Simulation summary

At the PBE+D4 level, In3N2As in Imm2, #44 shows an energy of formation of 0.1 eV/atom.

At the GGA-PBEsol level, Cs4PtPd in R-3m (remark: without LO-TO splitting) shows a top optical phonon of 61 cm-1.

According to revTPSS, Ir2CoAl in P3m1, #156 has a calculated band gap of 0.0 eV.

According to GGA-PBEsol, Nb2Se5 in I4/mmm, #139 has an energy of formation of -0.2 eV/atom.